Simulation summary

When the reaction Hf(HCl)Cp(NH)Cl2* → HfCp(NH)Cl2* + HCl* on Hf/N-terminated HfN(100) is calculated with harmonic transition-state theory on r2SCAN+rVV10//rev-vdW-DF2 (remark: the same calculation in rev-vdW-DF2 missed its lab check on barriers; an adsorbate's ring lies on the surface, and has nearly left its metal; the barrier may be far too high, as the path may not begin at the reactant's lowest pose; only an estimate, as no saddle converged; a reactant or product has no intact minimum), the base-10 logarithm of the forward reaction rate constant in s⁻¹ at 200 °C is 6.5, the base-10 logarithm of the forward reaction rate constant in s⁻¹ at 300 °C is 7.5 and the base-10 logarithm of the forward reaction rate constant in s⁻¹ at 400 °C is 8.3. When SiH$_2$F* → SiHF* + H* on Pt(111) is calculated with harmonic transition-state theory on RPBE//rev-vdW-DF2 (remark: the saddle is mainly another motion than the bond's breaking), the base-10 logarithm of the forward reaction rate constant in s⁻¹ at 200 °C is 11.8, the base-10 logarithm of the forward reaction rate constant in s⁻¹ at 300 °C is 11.9, the base-10 logarithm of the forward reaction rate constant in s⁻¹ at 400 °C is 11.9 and the log10 of the reverse reaction rate per site in s⁻¹ at unit coverages and 300 °C is 3.5. When the reaction AlH3(N(CH3)3)* → AlH2(N(CH3)3)* + H* on Al/Sc-terminated Al3Sc(111) precovered with 3.4 N(CH3)2 per nm² (simulation cell of 1.16 nm² in the surface plane) is calculated with harmonic transition-state theory on rev-vdW-DF2 (remark: this method missed its lab check on clean surfaces' barriers; the layer rearranges into a higher form than its reference, and a lower one may exist; an adsorbed state may be short-lived; may be too fast, as any rise to the separated fragments isn't counted), the base-10 logarithm of the forward reaction rate constant in s⁻¹ at 200 °C is 12.5, the base-10 logarithm of the forward reaction rate constant in s⁻¹ at 300 °C is 12.6 and the base-10 logarithm of the forward reaction rate constant in s⁻¹ at 400 °C is 12.7. We ran harmonic transition-state theory on r2SCAN+rVV10//rev-vdW-DF2 on scission of surface-bound Ir(CH$_2$CHCH$_2$)(CO)$_3$ into surface-bound Ir(CO)$_3$ and CH$_2$CHCH$_2$ on Ir(100) (remark: the same calculation in rev-vdW-DF2 missed its lab check on barriers; it probably has a faster way to split) and found that its base-10 logarithm of the forward reaction rate constant in s⁻¹ at 200 °C is 9.3, its base-10 logarithm of the forward reaction rate constant in s⁻¹ at 300 °C is 10.0, its base-10 logarithm of the forward reaction rate constant in s⁻¹ at 400 °C is 10.5, its log10 of the reverse reaction rate per site in s⁻¹ at unit coverages and 300 °C is 4.8 and its log10 of the reaction probability per gas-surface collision at 300 °C is 0.0. When the reaction Ni(CH2CHCH2)(Cp)* → Ni(CH2CHCH)(Cp)* + H* on Al/Ni-terminated NiAl(110) precovered with 3.0 (Cp) per nm² (simulation cell of 1.64 nm² in the surface plane) is calculated with harmonic transition-state theory on rev-vdW-DF2 (remark: this method missed its lab check on clean surfaces' barriers; the barrier may be too high, as the path starts above the reactants' lowest state; may be too fast, as any rise to the separated fragments isn't counted), the base-10 logarithm of the forward reaction rate constant in s⁻¹ at 200 °C is -4.0, the base-10 logarithm of the forward reaction rate constant in s⁻¹ at 300 °C is -1.2, the base-10 logarithm of the forward reaction rate constant in s⁻¹ at 400 °C is 0.8 and the log10 of the probability of reaction per impinging gas molecule at 300 °C, provided the layer does not block it is -14.1. We ran harmonic transition-state theory on RPBE//rev-vdW-DF2 on the reaction Rh(EtCp)(chd)* + O* → Rh(chd)* + cyclo[C(CH2CH3)(O)CHCHCHCH]* on Rh(111) precovered with 7.6 O per nm² (1.57 nm² cell, chd: 1,3-cyclohexadiene) (remark: the layer rearranges into a lower form than its reference; includes a transfer of charge that depends on the cell, and is probably overstated; the layer has a lower arrangement that the search missed; the layer rearranges into a higher form than its reference, and a lower one may exist; the search may have missed a lower arrangement of the layer; the path may rise further; only an estimate, as no saddle converged; may be too fast, as any rise to the separated fragments isn't counted) and found that its log10(k$_f$/s⁻¹) at 200 °C, per site at unit coverages is -23.5, its log10(k$_f$/s⁻¹) at 300 °C, per site at unit coverages is -17.3 and its log10(k$_f$/s⁻¹) at 400 °C, per site at unit coverages is -12.9. We ran harmonic transition-state theory on r2SCAN+rVV10//rev-vdW-DF2 on the surface reaction cyclo[CH(SiI$_3$)CHCHCHCH](ads) → cyclo[CH(SiI$_2$)CHCHCHCH](ads) + I(ads) on CoSi$_2$(110) with mixed Co/Si termination (remark: the same calculation in rev-vdW-DF2 missed its lab check on barriers; DFT didn't follow the whole path) and found that its base-10 logarithm of the forward reaction rate constant in s⁻¹ at 200 °C is 7.9, its base-10 logarithm of the forward reaction rate constant in s⁻¹ at 300 °C is 8.8, its base-10 logarithm of the forward reaction rate constant in s⁻¹ at 400 °C is 9.5, its log10 of the reverse reaction rate per site in s⁻¹ at unit coverages and 300 °C is -6.0 and its log10 of the reaction probability per gas-surface collision at 300 °C is 0.0. We ran harmonic transition-state theory on RPBE//rev-vdW-DF2 on the elementary step AlH(CH$_3$)$_2$* → AlH(CH$_3$)* + CH$_3$* on IrAl(110) (Al/Ir termination) precovered with 2.9 PF$_3$ per nm² (simulation cell of 1.02 nm² in the surface plane) (remark: a bond is so stretched that an adsorbate may be little more than its pieces; the layer rearranges into a higher form than its reference, and a lower one may exist) and found that its base-10 logarithm of the forward reaction rate constant in s⁻¹ at 200 °C is 7.0, its base-10 logarithm of the forward reaction rate constant in s⁻¹ at 300 °C is 8.0, its base-10 logarithm of the forward reaction rate constant in s⁻¹ at 400 °C is 8.7 and its log10 of the reverse reaction rate per site in s⁻¹ at unit coverages and 300 °C is 3.4.